Calculated properties

| compound | symmetry | case | functional | result |
|---|---|---|---|---|
| NbS3-HP | P21/m | (20-3) surface | rev-vdW-DF2 | surface energy per unit area 0.31 J m-2 |
| Ti4In3 | I4/mmm | - | DFT-r2SCAN | V/N 19.1 Å3/atom |
| ZnGeTeO6 | P321 | (10-12) facet | DFT-r2SCAN | surface energy per unit area 1.03 J m-2 |
| Mg7NiMo16O32 | C2 | - | r²SCAN+U | V/N 12.1 Å3/atom |
| TaW3 | Immm | - | DFT-r2SCAN | V/N 16.3 Å3/atom |
| Zn2AlO2N | Cmc21 | - | derived from HSE06, and from the study of self-trapping (r²SCAN, with the carrier's self-interaction removed), with any spin-orbit correction | calculated conduction band minimum relative to the small hole polaron level, with any spin-orbit correction to E_g 2.30 eV |
| ordered Mg0.8Zn0.2Se | R3m | - | DFT-r2SCAN | shallow-donor binding energy in the hydrogenic effective-mass approximation 59.3 meV; orbit radius of a donor electron in the hydrogenic model 16.6 Å; static relative permittivity ε_r screening a point charge 7.3 |
| Zr4SiC3 | P63/mmc | interstitial O | DFT (LDA) | O–host binding energy for a single guest atom 3.76 eV; excess volume of the cell with one added O atom over the pristine cell 6.8 Å3; total magnetic moment of the cell with one extra O atom relative to the pristine cell 0.00 Bohr magnetons |
| LaY2Ge4 | Immm | (112) facet | DFT-r2SCAN | work function 3.73 eV |
| HgZr(AsO4)2 | C2/m | - | DFT-HSE06 | calculated direct band gap 4.99 eV |
| TlMo3Te3 | P63/m | (23-50) facet | r²SCAN+rVV10 | surface energy per unit area 0.32 J m-2 |
| Gd2Ni2In | Cmmm | - | DFT-r2SCAN | magnetization M 0.00 μB/atom |